Calculated properties

SevenNet-l3i5 (machine-learned potential) run on Tl2PbGeBr6 (R3) finished: incompressibility = 6 GPa
HSE06 run on triclinic Ag2Cd2In2TeSe5 (P1) finished: calculated band gap Eg = 0.8 eV
WC run on hexagonal CsNbS2 (P-6m2) (remark: doubtful: the gap is so narrow that the bands may be crossed or inverted) finished: calculated lowest direct band-gap energy E_dir = 0.699 eV
PET-OMat-S (machine-learned potential) run on tetragonal YZrTi2P2 (I4mm) finished: modulus of rigidity (Hill average) = 73.62 GPa, Young's modulus E in the Hill approximation = 182.6 GPa, second-order elastic constant C11 = 184.4 GPa, second-order elastic constant C12 = 98.05 GPa, second-order elastic constant C13 = 70.65 GPa, second-order elastic constant C33 = 207.5 GPa